## HfZr3N (space group Cm)
r²SCAN results
optical absorption per unit volume of a small spherical particle in water between 400 and 700 nm: 15 μm²/μm³
optical absorption per unit volume of a small spherical particle in water between 700 and 1350 nm: 4.5 μm²/μm³

## Ca2Os2Ge2C (space group C2/m)
r²SCAN results
optical absorption per unit volume of a small spherical particle in water between 400 and 700 nm: 13 μm²/μm³
optical absorption per unit volume of a small spherical particle in water between 700 and 1350 nm: 7.3 μm²/μm³

## Y5Pd2Sn (space group I4/mcm)
r²SCAN results
optical absorption per unit volume of a small spherical particle in water between 400 and 700 nm: 23 μm²/μm³
optical absorption per unit volume of a small spherical particle in water between 700 and 1350 nm: 6.6 μm²/μm³

## Y2Ni5Cu5 (space group Pmmm)
r²SCAN results
optical absorption per unit volume of a small spherical particle in water between 400 and 700 nm: 18 μm²/μm³
optical absorption per unit volume of a small spherical particle in water between 700 and 1350 nm: 3.8 μm²/μm³

## Mg2In5Bi (space group Pbam)
r²SCAN results
optical absorption per unit volume of a small spherical particle in water between 400 and 700 nm: 5.9 μm²/μm³
optical absorption per unit volume of a small spherical particle in water between 700 and 1350 nm: 1.3 μm²/μm³

## Ag2AsS2 (space group C2/m)
r²SCAN results
optical absorption per unit volume of a small spherical particle in water between 400 and 700 nm: 10 μm²/μm³
optical absorption per unit volume of a small spherical particle in water between 700 and 1350 nm: 11 μm²/μm³

## MgNiAl3 (space group Pnma)
r²SCAN results
optical absorption per unit volume of a small spherical particle in water between 400 and 700 nm: 12 μm²/μm³
optical absorption per unit volume of a small spherical particle in water between 700 and 1350 nm: 3.1 μm²/μm³

## BaPd2Zn9 (space group I41/amd)
r²SCAN results
optical absorption per unit volume of a small spherical particle in water between 400 and 700 nm: 18 μm²/μm³
optical absorption per unit volume of a small spherical particle in water between 700 and 1350 nm: 3.7 μm²/μm³

## La2IrPt3Sn4 (space group P-4m2)
r²SCAN results
optical absorption per unit volume of a small spherical particle in water between 400 and 700 nm: 20 μm²/μm³
optical absorption per unit volume of a small spherical particle in water between 700 and 1350 nm: 7.1 μm²/μm³

## Ti4RhCu (space group P4/mmm)
r²SCAN results
optical absorption per unit volume of a small spherical particle in water between 400 and 700 nm: 14 μm²/μm³
optical absorption per unit volume of a small spherical particle in water between 700 and 1350 nm: 4.1 μm²/μm³

## Zr4AgIn (space group Cmmm)
r²SCAN results
optical absorption per unit volume of a small spherical particle in water between 400 and 700 nm: 16 μm²/μm³
optical absorption per unit volume of a small spherical particle in water between 700 and 1350 nm: 5.4 μm²/μm³

## Au12In3Ga (space group P4/mmm)
r²SCAN results
optical absorption per unit volume of a small spherical particle in water between 400 and 700 nm: 24 μm²/μm³
optical absorption per unit volume of a small spherical particle in water between 700 and 1350 nm: 2.7 μm²/μm³

## Hf10Ga6C (space group P-31m)
r²SCAN results
optical absorption per unit volume of a small spherical particle in water between 400 and 700 nm: 16 μm²/μm³
optical absorption per unit volume of a small spherical particle in water between 700 and 1350 nm: 5.7 μm²/μm³

## SrAu2InAl (space group I-4m2)
r²SCAN results
optical absorption per unit volume of a small spherical particle in water between 400 and 700 nm: 24 μm²/μm³
optical absorption per unit volume of a small spherical particle in water between 700 and 1350 nm: 5.5 μm²/μm³

## V2Ni6Pt (space group C2/m)
r²SCAN results
optical absorption per unit volume of a small spherical particle in water between 400 and 700 nm: 7.8 μm²/μm³
optical absorption per unit volume of a small spherical particle in water between 700 and 1350 nm: 2.3 μm²/μm³

## Ca5Ga2Sn5 (space group C2/m)
r²SCAN results
optical absorption per unit volume of a small spherical particle in water between 400 and 700 nm: 17 μm²/μm³
optical absorption per unit volume of a small spherical particle in water between 700 and 1350 nm: 5.3 μm²/μm³

## Sc2CoGa (space group Fm-3m)
r²SCAN results
optical absorption per unit volume of a small spherical particle in water between 400 and 700 nm: 13 μm²/μm³
optical absorption per unit volume of a small spherical particle in water between 700 and 1350 nm: 5.8 μm²/μm³

## Hf4GaAsN2 (space group P-6m2)
r²SCAN results
optical absorption per unit volume of a small spherical particle in water between 400 and 700 nm: 14 μm²/μm³
optical absorption per unit volume of a small spherical particle in water between 700 and 1350 nm: 5.2 μm²/μm³

## Sc4In3Ge (space group Pmm2)
r²SCAN results
optical absorption per unit volume of a small spherical particle in water between 400 and 700 nm: 18 μm²/μm³
optical absorption per unit volume of a small spherical particle in water between 700 and 1350 nm: 8.0 μm²/μm³

## Ti2Ta2Pt (space group I4/mmm)
r²SCAN results
optical absorption per unit volume of a small spherical particle in water between 400 and 700 nm: 16 μm²/μm³
optical absorption per unit volume of a small spherical particle in water between 700 and 1350 nm: 3.6 μm²/μm³

## NiV2Se6 (space group C2/m)
r²SCAN+rVV10 results
optical absorption per unit volume of a small spherical particle in water between 400 and 700 nm: 11 μm²/μm³
optical absorption per unit volume of a small spherical particle in water between 700 and 1350 nm: 3.8 μm²/μm³

## Hf6C (space group P-31m)
r²SCAN results
optical absorption per unit volume of a small spherical particle in water between 400 and 700 nm: 14 μm²/μm³
optical absorption per unit volume of a small spherical particle in water between 700 and 1350 nm: 5.1 μm²/μm³

## La2Ni3IrSb4 (space group P-4m2)
r²SCAN results
optical absorption per unit volume of a small spherical particle in water between 400 and 700 nm: 17 μm²/μm³
optical absorption per unit volume of a small spherical particle in water between 700 and 1350 nm: 6.5 μm²/μm³

## NbPo2 (space group R3m)
r²SCAN+rVV10 results
optical absorption per unit volume of a small spherical particle in water between 400 and 700 nm: 6.3 μm²/μm³
optical absorption per unit volume of a small spherical particle in water between 700 and 1350 nm: 3.2 μm²/μm³

## ZrAg2Zn9 (space group R-3m)
r²SCAN results
optical absorption per unit volume of a small spherical particle in water between 400 and 700 nm: 9.8 μm²/μm³
optical absorption per unit volume of a small spherical particle in water between 700 and 1350 nm: 4.0 μm²/μm³

## BiPt2Te2 (space group P63/mmc)
r²SCAN+rVV10 results
optical absorption per unit volume of a small spherical particle in water between 400 and 700 nm: 16 μm²/μm³
optical absorption per unit volume of a small spherical particle in water between 700 and 1350 nm: 4.9 μm²/μm³

## Mg2HfTiRh4 (space group P4/mmm)
r²SCAN results
optical absorption per unit volume of a small spherical particle in water between 400 and 700 nm: 15 μm²/μm³
optical absorption per unit volume of a small spherical particle in water between 700 and 1350 nm: 5.0 μm²/μm³

## Ni6ZnGa5 (space group Cmmm)
r²SCAN results
optical absorption per unit volume of a small spherical particle in water between 400 and 700 nm: 24 μm²/μm³
optical absorption per unit volume of a small spherical particle in water between 700 and 1350 nm: 8.9 μm²/μm³

## Sc2Cu2Ga (space group Immm)
r²SCAN results
optical absorption per unit volume of a small spherical particle in water between 400 and 700 nm: 25 μm²/μm³
optical absorption per unit volume of a small spherical particle in water between 700 and 1350 nm: 4.9 μm²/μm³

## YCrC2 (space group P63/mmc)
r²SCAN results
optical absorption per unit volume of a small spherical particle in water between 400 and 700 nm: 17 μm²/μm³
optical absorption per unit volume of a small spherical particle in water between 700 and 1350 nm: 7.1 μm²/μm³

## Ta5Mo3 (space group P2/m)
r²SCAN results
optical absorption per unit volume of a small spherical particle in water between 400 and 700 nm: 12 μm²/μm³
optical absorption per unit volume of a small spherical particle in water between 700 and 1350 nm: 4.5 μm²/μm³

## W3MoTe2Se2S4 (space group P3m1)
r²SCAN+rVV10 results
optical absorption per unit volume of a small spherical particle in water between 400 and 700 nm: 5.4 μm²/μm³
optical absorption per unit volume of a small spherical particle in water between 700 and 1350 nm: 0.82 μm²/μm³